DFT results

compound; space group; method; formation energy [eV/atom]; lab value
Sb2O3; R-3c, no. 167; r²SCAN; -1.3; Sb2O3 (phase not stated): formation enthalpy = -708.8 kJ/mol (298 K)
ZnAl2GeN4; I-42m, no. 121; r²SCAN; -1.0; -
Ca2NiIrO6; P2_1/c, no. 14; r2SCAN+U; -2.0; -
SrZn12; Fm-3c, no. 226; r²SCAN; -0.2; -